PBEsol, for the best-conducting or the mean polarisation gives cubic Sc3CaAsSe3 (Pm-3m, No. 221) (wavelength: 555, thickness: 200) (remark: above a zero of ε1 at 1.46 eV that is too damped to count) a ħω_p of the lowest plasmon (most conductive polarisation or polarisation average) of 16.99 eV.

HSE06 hybrid DFT predicts that cubic Be3ZnTe4 (P-43m, No. 215) has a theoretical direct gap Eg^dir of 2.71 eV and a theoretical electronic band gap Eg with SOC included of 2.40 eV.

r2SCAN meta-GGA predicts that orthorhombic Pd2LaSi (Pnma, No. 62) has a crystallographic density Dx of 8.18 g/cm^3, an energy relative to competing phases of 19 meV atom⁻¹ and a DOS(EF) of 0.40 per eV per atom.

Ziman's formula (on r2SCAN's electron-phonon coupling, with PBEsol's spin-orbit correction) predicts that orthorhombic Hf2ScN3 (Immm, No. 71) (spin-orbit: if heavy) has a phonon-limited TCR at room temperature of 0.450 % per K.

r2SCAN meta-GGA predicts that ilmenite NaBiO3 (R-3) (temperature: 600, carriers: holes, doping: 19) has a μh (AMSET, 600 K, second-best axis) of 0.0 cm2/V·s, a relative contribution of polar optical phonons to hole scattering in the pure crystal at 600 K of 84 %, an inverse hole lifetime due to polar phonons in the impurity-free crystal at 600 K of 453.9 per ps, a hole mobility at p = 10¹⁹ cm⁻³ and 600 K (AMSET) of 0.0 cm2/V·s, an AMSET electrical conductivity at 600 K for a hole concentration of 10¹⁹ cm⁻³ of 0.00 S/cm and a doping-optimised p-type AMSET power factor along the most favourable axis at 600 K of 1.5 μW/(cm K²).

r2SCAN's bands fitted to HSE06's (with spin-orbit coupling) predicts that monoclinic SnGa4Se7 (Pc, No. 7) has a HSE06+SOC band gap of the bands used of 2.57 eV.

r2SCAN+rVV10 predicts that the (221) surface of B2 ScAl (Pm-3m) has a surface energy σ of 1.71 J/m2.

r2SCAN meta-GGA predicts that cubic YGd3O6 (Ia-3, No. 206) has a shear modulus of 60 GPa and a Young's modulus E of 158 GPa.